Y2CoPtC (space group P4/mmm, No. 123) / AM05 / density of states within about 0.4 eV of the Fermi level: 0.497 states/eV per atom
MoPbO2 (space group C2/m) / LDA+U / density of states within about 0.4 eV of the Fermi level: 0.368 states/eV per atom / largest spin moment on one atom: 2.485 μB
RhAu (space group Fddd, No. 70) / optB86b-vdW / density of states within about 0.4 eV of the Fermi level: 1.282 states/eV per atom / spin polarisation near the Fermi level: -5.70 % / largest spin moment on one atom: 0.697 μB
SrPtSiGe2 (space group Fmm2, No. 42) / DFT-HSE06 / density of states within about 0.4 eV of the Fermi level: 0.276 states/eV per atom / energy of mixing from SrPtGe3 and SrPtSi3 in the I4mm structure: 9.702 meV/atom
Ti4Bi2Sb5As (space group Amm2), +1.2% biaxial strain in the (010) plane / DFT-r2SCAN / density of states within about 0.4 eV of the Fermi level: 0.402 states/eV per atom / energy relative to the unstrained cell: 3.529 meV/atom / mean in-plane stress, positive in tension: 2.100 GPa
Hf2SnBi3 (space group P-4m2, No. 115) / BEEF-vdW / density of states within about 0.4 eV of the Fermi level: 0.469 states/eV per atom
Ti3V3C2N4 (space group P3m1, No. 156) / r²SCAN+SOC / density of states within about 0.4 eV of the Fermi level: 0.465 states/eV per atom
Zr2TiSn (space group P4/mmm) / DFT-PBEsol / density of states within about 0.4 eV of the Fermi level: 1.226 states/eV per atom / highest zone-centre vibration of the computed cell: 223.1 cm⁻¹
BaZnCu2 (space group C2/m) / HSEsol (remark: doubtful) / density of states within about 0.4 eV of the Fermi level: 0.439 states/eV per atom
Pt6SnPb5 (space group R32), -1.5% biaxial strain in the (0001) plane / OFR2 / density of states within about 0.4 eV of the Fermi level: 0.443 states/eV per atom / energy relative to the unstrained cell: 6.666 meV/atom / mean in-plane stress, positive in tension: -3.232 GPa
Ga3N2As (space group P3m1, No. 156), +1% (10-10) biaxial strain / r²SCAN+rVV10+SOC / density of states within about 0.4 eV of the Fermi level: 0.089 states/eV per atom / energy relative to the unstrained cell: 2.283 meV/atom / mean in-plane stress, positive in tension: 2.412 GPa
Ca3YLu2Rh6 (space group Cmmm) / DFT-r2SCAN / density of states within about 0.4 eV of the Fermi level: 0.362 states/eV per atom
HgSe (mercuric selenide) (space group C2/m, No. 12) / rVV10 / density of states within about 0.4 eV of the Fermi level: 0.280 states/eV per atom / highest zone-centre vibration of the computed cell: 176.7 cm⁻¹
Nb2IrAl3 (space group P6_3/mmc, No. 194) / DFT-HSE06 / density of states within about 0.4 eV of the Fermi level: 0.415 states/eV per atom
Sc6Ni2PdZn3 (space group Cmmm, No. 65) / DFT-PBEsol / density of states within about 0.4 eV of the Fermi level: 0.721 states/eV per atom / shear modulus (Hill average): 45.52 GPa / Young's modulus (Hill average): 118.4 GPa / highest zone-centre vibration of the computed cell: 257.9 cm⁻¹ / energy of mixing from Sc2PdZn and Sc2NiZn in the P4/mmm structure: 6.952 meV/atom / Poisson's ratio (Hill average): 0.301
WPt4 (space group I4/m, No. 87) / DFT-PBEsol / density of states within about 0.4 eV of the Fermi level: 0.818 states/eV per atom / highest zone-centre vibration of the computed cell: 182.5 cm⁻¹
Hf2PbAs3 (space group P-4m2) / DFT-HSE06 / density of states within about 0.4 eV of the Fermi level: 0.359 states/eV per atom
TaCu3 (space group P4/mmm, No. 123), at the lattice parameters of FeCu3 / TM / density of states within about 0.4 eV of the Fermi level: 1.265 states/eV per atom
B3P2Bi (space group P3m1, No. 156) / DFT-HSE06 / density of states within about 0.4 eV of the Fermi level: 0.051 states/eV per atom
Hf3Sn (space group Pm-3n, No. 223) / r²SCAN+D3(BJ)+SOC / density of states within about 0.4 eV of the Fermi level: 1.043 states/eV per atom
hcp osmium / SG4 (remark: doubtful) / density of states within about 0.4 eV of the Fermi level: 0.562 states/eV per atom
Zr2Si (dizirconium silicide) (space group I4/mcm, No. 140) / optB86b-vdW / density of states within about 0.4 eV of the Fermi level: 0.587 states/eV per atom
B1 hafnium mononitride / SCAN / density of states within about 0.4 eV of the Fermi level: 0.289 states/eV per atom
GaAl5N5P (space group P3m1, No. 156), +1% (0001) biaxial strain / DFT-r2SCAN / density of states within about 0.4 eV of the Fermi level: 0.061 states/eV per atom / energy relative to the unstrained cell: 1.433 meV/atom / mean in-plane stress, positive in tension: 2.615 GPa